{"formula": "HfTi3SiC2", "sg": "Cmcm", "xc": "r²SCAN", "mass per unit volume [g/cm3]": 6.634, "average nearest-neighbor distance [angstrom]": 2.207, "unit cell dimension a [angstrom]": 3.181, "cell length b [angstrom]": 10.45, "lattice parameter c [angstrom]": 11.27, "mean radius of the first coordination shell around the titanium site [angstrom]": 2.159}
{"formula": "cobalt monoselenide", "sg": "I4/m, tetragonal", "xc": "r²SCAN", "mass per unit volume [g/cm3]": 7.202, "average nearest-neighbor distance [angstrom]": 2.324, "unit cell dimension a [angstrom]": 8.653, "lattice parameter c [angstrom]": 3.397, "average of the 5 shortest interatomic distances from the Se site [angstrom]": 2.375, "measured": "CoSe (P63/mmc): density 7.65 g/cm³ (288 to 298 K)"}
{"formula": "SrY4Te5", "sg": "R-3m, rhombohedral", "xc": "r²SCAN", "mass per unit volume [g/cm3]": 5.844, "average nearest-neighbor distance [angstrom]": 3.102, "unit cell dimension a [angstrom]": 4.442, "lattice parameter c [angstrom]": 53.93, "average of the 6 shortest interatomic distances from the Te site [angstrom]": 3.134}
{"formula": "dicalcium diarsenate", "sg": "P-1, triclinic", "xc": "r²SCAN", "mass per unit volume [g/cm3]": 3.562, "average nearest-neighbor distance [angstrom]": 1.801, "unit cell dimension a [angstrom]": 4.916, "cell length b [angstrom]": 5.858, "lattice parameter c [angstrom]": 11.59, "mean radius of the first coordination shell around the calcium site [angstrom]": 2.345}
{"formula": "Rb2LiRhF6", "sg": "Fm-3m, cubic", "xc": "HSE06", "mass per unit volume [g/cm3]": 4.612, "average nearest-neighbor distance [angstrom]": 2.195, "unit cell dimension a [angstrom]": 8.284, "average of the 6 shortest interatomic distances from the Li site [angstrom]": 2.151}
{"formula": "Ni4PtAl3", "sg": "P4/mmm, tetragonal", "xc": "r²SCAN", "mass per unit volume [g/cm3]": 8.842, "average nearest-neighbor distance [angstrom]": 2.477, "unit cell dimension a [angstrom]": 3.834, "lattice parameter c [angstrom]": 6.525, "average of the 12 shortest interatomic distances from the Pt site [angstrom]": 2.640}
{"formula": "Cu5S", "sg": "C2/m, monoclinic", "xc": "PBEsol", "mass per unit volume [g/cm3]": 8.161, "average nearest-neighbor distance [angstrom]": 2.512, "unit cell dimension a [angstrom]": 8.140, "cell length b [angstrom]": 3.458, "lattice parameter c [angstrom]": 5.353, "conventional unit-cell parameter β [degrees]": 109.1}
{"formula": "Nb3Ga4", "sg": "Immm", "xc": "r²SCAN", "mass per unit volume [g/cm3]": 8.086, "average nearest-neighbor distance [angstrom]": 2.510, "unit cell dimension a [angstrom]": 3.436, "cell length b [angstrom]": 3.883, "lattice parameter c [angstrom]": 17.16, "mean radius of the first coordination shell around the gallium site [angstrom]": 2.384}
{"formula": "Au2SnBi", "sg": "P-3m1", "xc": "r²SCAN", "mass per unit volume [g/cm3]": 12.23, "average nearest-neighbor distance [angstrom]": 2.857}
{"formula": "CoFe7", "sg": "Fm-3m", "xc": "PBEsol", "remark": "doubtful", "mass per unit volume [g/cm3]": 9.306, "average nearest-neighbor distance [angstrom]": 2.421, "unit cell dimension a [angstrom]": 6.847, "average of the 12 shortest interatomic distances from the Fe site [angstrom]": 2.421}
{"formula": "face-centered cubic zirconium", "xc": "PBEsol", "mass per unit volume [g/cm3]": 6.798, "unit cell dimension a [angstrom]": 4.467, "measured": "Zr (hexagonal, P63/mmc): density 6.52 g/cm³ (single crystal, 298 K)"}
{"formula": "TiCo", "sg": "Pm-3m, cubic", "case": "+1% equibiaxial strain in (110)", "xc": "PBEsol", "mass per unit volume [g/cm3]": 6.913, "average nearest-neighbor distance [angstrom]": 2.537, "shortest Co–neighbor distance in the first coordination shell [angstrom]": 2.537, "maximum first-shell bond length around cobalt [angstrom]": 2.572, "lattice strain Δd/d_0 of the (110) planes [%]": -1.047}
{"formula": "In2AlBAs4", "sg": "Amm2, orthorhombic", "xc": "r²SCAN", "mass per unit volume [g/cm3]": 5.119, "average nearest-neighbor distance [angstrom]": 2.332, "unit cell dimension a [angstrom]": 3.989, "cell length b [angstrom]": 7.971, "lattice parameter c [angstrom]": 11.57, "mean radius of the first coordination shell around the arsenic site [angstrom]": 2.354}
{"formula": "In2AlB2N5", "sg": "R3m, rhombohedral", "xc": "r²SCAN", "mass per unit volume [g/cm3]": 5.487, "average nearest-neighbor distance [angstrom]": 1.739, "unit cell dimension a [angstrom]": 3.078, "lattice parameter c [angstrom]": 38.55, "average of the 4 shortest interatomic distances from the Al site [angstrom]": 1.875}
{"formula": "carbon ditelluride", "sg": "Pnma, orthorhombic", "xc": "r2SCAN+D3(BJ)", "mass per unit volume [g/cm3]": 4.254, "average nearest-neighbor distance [angstrom]": 1.906, "cell length b [angstrom]": 7.164, "lattice parameter c [angstrom]": 6.371, "mean radius of the first coordination shell around the tellurium site [angstrom]": 1.906}
{"formula": "Sc2HfNiCu2Al3", "sg": "Imm2, orthorhombic", "xc": "r²SCAN", "mass per unit volume [g/cm3]": 6.143, "average nearest-neighbor distance [angstrom]": 2.573, "unit cell dimension a [angstrom]": 7.060, "cell length b [angstrom]": 11.90, "lattice parameter c [angstrom]": 6.886}